scandium trialuminide [Pm-3m, #221], Ir<sub>Al</sub> defect by RPBE (remark: not checked against measurements) => formation energy relative to that of Ir's most stable site (extreme Al-rich limit, where a native defect costs no energy) 0.00 eV, formation energy relative to that of Ir's most stable site (extreme Sc-rich limit, where a native defect costs no energy) 0.00 eV, formation energy relative to that of Ir's most stable site (chemical potentials midway between their two extremes) 0.00 eV
nickel monoaluminide [Pm-3m, #221], Ir<sub>Ni</sub> defect by r2SCAN (remark: not checked against measurements) => formation energy relative to that of Ir's most stable site (extreme Ni-rich limit, where a native defect costs no energy) 0.00 eV, formation energy relative to that of Ir's most stable site (extreme Al-rich limit, where a native defect costs no energy) 0.00 eV, formation energy relative to that of Ir's most stable site (chemical potentials midway between their two extremes) 0.00 eV
MoSi2 [I4/mmm], Ir on Si's site by r2SCAN (remark: not checked against measurements) => formation energy relative to that of Ir's most stable site (extreme Mo-rich limit, where a native defect costs no energy) 0.00 eV, formation energy relative to that of Ir's most stable site (extreme Si-rich limit, where a native defect costs no energy) 7.18 eV, formation energy relative to that of Ir's most stable site (chemical potentials midway between their two extremes) 2.75 eV
cobalt disilicide [Fm-3m, #225], Ir<sub>i</sub> defect by r2SCAN (remark: not checked against measurements) => formation energy relative to that of Ir's most stable site (extreme Co-rich limit, where a native defect costs no energy) 0.81 eV, formation energy relative to that of Ir's most stable site (extreme Si-rich limit, where a native defect costs no energy) 1.75 eV, formation energy relative to that of Ir's most stable site (chemical potentials midway between their two extremes) 1.28 eV
CuAl2 [I4/mcm], Ir on Al's site by r2SCAN (remark: not checked against measurements) => formation energy relative to that of Ir's most stable site (extreme Cu-rich limit, where a native defect costs no energy) 0.72 eV, formation energy relative to that of Ir's most stable site (extreme Al-rich limit, where a native defect costs no energy) 2.06 eV, formation energy relative to that of Ir's most stable site (chemical potentials midway between their two extremes) 1.39 eV
NiSi [Pnma], Ir on Si's site by r2SCAN (remark: not checked against measurements) => formation energy relative to that of Ir's most stable site (extreme Ni-rich limit, where a native defect costs no energy) 1.38 eV, formation energy relative to that of Ir's most stable site (extreme Si-rich limit, where a native defect costs no energy) 5.59 eV, formation energy relative to that of Ir's most stable site (chemical potentials midway between their two extremes) 3.48 eV
cobalt monosilicide [P2<sub>1</sub>3, #198], Ir<sub>Si</sub> defect by PBEsol (remark: not checked against measurements; it's magnetic in only some functionals) => formation energy relative to that of Ir's most stable site (extreme Co-rich limit, where a native defect costs no energy) 0.32 eV, formation energy relative to that of Ir's most stable site (extreme Si-rich limit, where a native defect costs no energy) 4.39 eV, formation energy relative to that of Ir's most stable site (chemical potentials midway between their two extremes) 2.36 eV
ruthenium monoaluminide [Pm-3m, #221], Ir<sub>Al</sub> defect by r2SCAN (remark: not checked against measurements; it's magnetic in only some functionals) => formation energy relative to that of Ir's most stable site (extreme Ru-rich limit, where a native defect costs no energy) 1.03 eV, formation energy relative to that of Ir's most stable site (extreme Al-rich limit, where a native defect costs no energy) 2.93 eV, formation energy relative to that of Ir's most stable site (chemical potentials midway between their two extremes) 1.98 eV